According to HSE, Ru2Cu2Zn3Cd (Fmmm) has a volume of 14 Å³/atom.
According to GGA-PBEsol, ScSi2TaO8 (I-4m2) (remark: without LO-TO splitting) has a highest zone-center phonon frequency of 1026 cm-1.